## Na<sub>3</sub>Cd<sub>2</sub>SbO<sub>6</sub>(010) [C2/m]
r2SCAN results
specific surface energy: 1.0 J/m^2

## zinc-blende CuBr(110), another cut
r2SCAN+rVV10 results
specific surface energy: 0.2 J/m^2

## Hg<sub>2</sub>Nb<sub>2</sub>O<sub>7</sub> pyrochlore(111)
r2SCAN results
specific surface energy: 1.0 J/m^2

## Ti2Nb4N3Cl6 [C2/m], (001) surface
r2SCAN+D4 results
specific surface energy: 0.1 J/m^2

## Mn<sub>3</sub>Cu intermetallic [P4/nmm], (103) face
r2SCAN results
specific surface energy: 1.8 J/m^2

## Ag<sub>3</sub>Au<sub>6</sub>Zn intermetallic [P2<sub>1</sub>/m], (11-3) face
r2SCAN results
specific surface energy: 0.9 J/m^2

## FeIrSn intermetallic [F-43m], (111) face
r2SCAN results
specific surface energy: 1.4 J/m^2

## Ag<sub>2</sub>In<sub>6</sub>Ga<sub>2</sub>As<sub>7</sub>Te<sub>3</sub>(010) [C2]
r2SCAN results
specific surface energy: 0.3 J/m^2

## Ag4In4(TeO4)(SO4)7 [Cm], (111) surface
r2SCAN results
specific surface energy: 0.4 J/m^2

## ScNi<sub>3</sub>Cu<sub>2</sub> intermetallic [R3m], (21-31) face, no spin
r2SCAN results
specific surface energy: 2.1 J/m^2

## tungsten nitride (W<sub>5</sub>N<sub>8</sub>) [P6<sub>3</sub>/mmc], (10-12) face
r2SCAN results
specific surface energy: 1.7 J/m^2

## Ba<sub>6</sub>NiBi<sub>2</sub> intermetallic [Amm2], (010) face
r2SCAN results
specific surface energy: 0.3 J/m^2

## rubidium rhenium oxide (RbReO<sub>4</sub>) [Pnma], (001) face
r2SCAN+rVV10 results
specific surface energy: 0.2 J/m^2

## monoclinic CaFeO<sub>3</sub>(001)
r2SCAN results
specific surface energy: 1.2 J/m^2

## θ-Ni<sub>2</sub>Si(11-20) [P6<sub>3</sub>/mmc], no spin
r2SCAN results
specific surface energy: 1.8 J/m^2

## barium calcium ruthenium oxide (BaCa<sub>2</sub>Ru<sub>2</sub>O<sub>7</sub>) [Cmc2<sub>1</sub>], (111) face
r2SCAN results
specific surface energy: 1.1 J/m^2

## potassium sodium tin oxide (K<sub>7</sub>NaSn<sub>8</sub>O<sub>12</sub>) [R32], (10-14) face
r2SCAN results
specific surface energy: 0.4 J/m^2

## Ti3Os5Ge2 [R-3m], (0001) surface
r2SCAN results
remark: may be polar
specific surface energy: 2.9 J/m^2

## silver cadmium oxide (Ag<sub>3</sub>CdO<sub>4</sub>) [P-43n], (110) face
r2SCAN results
specific surface energy: 0.9 J/m^2

## NbPt [P4/nmm], (001) surface
r2SCAN results
specific surface energy: 1.5 J/m^2

## SrCaSiO4 [P21/c], (10-1) surface
r2SCAN results
specific surface energy: 1.0 J/m^2

## NaLa<sub>2</sub>SbO<sub>6</sub>(011) [P2<sub>1</sub>/c]
r2SCAN results
specific surface energy: 1.0 J/m^2

## Mg<sub>3</sub>B<sub>2</sub>N<sub>4</sub>(210) [P2/c]
r2SCAN results
specific surface energy: 0.8 J/m^2

## Th2O2S [I4/mmm], (101) surface
r2SCAN results
specific surface energy: 0.7 J/m^2

## Ca<sub>6</sub>Dy<sub>4</sub>As<sub>6</sub>S<sub>3</sub>(10-1) [C2/m]
r2SCAN results
specific surface energy: 0.6 J/m^2

## thorium indium nitride (Th<sub>3</sub>InN) [Pm-3m], (221) face
r2SCAN results
specific surface energy: 1.3 J/m^2

## barium zirconium titanium oxide (Ba<sub>2</sub>Zr<sub>2</sub>TiO<sub>8</sub>) [Cm], (110) face
r2SCAN results
specific surface energy: 1.1 J/m^2

## aktashite (Cu<sub>6</sub>Hg<sub>3</sub>As<sub>4</sub>S<sub>12</sub>), (02-21) face
r2SCAN results
remark: may be polar
specific surface energy: 0.3 J/m^2

## actinium palladium arsenide (AcPd<sub>2</sub>As<sub>2</sub>) [I4/mmm], (103) face
r2SCAN results
specific surface energy: 0.7 J/m^2

## Zr5InB8Sb [P3m1], (0001) surface
r2SCAN+rVV10 results
specific surface energy: 0.4 J/m^2

## lithium magnesium oxide (Li<sub>2</sub>MgO<sub>2</sub>) [P-3m1], (0001) face
r2SCAN results
specific surface energy: 0.6 J/m^2

## Ag<sub>15</sub>Ge<sub>2</sub>P<sub>15</sub>N<sub>32</sub>(101) [I-4]
r2SCAN results
remark: may be polar
specific surface energy: 1.2 J/m^2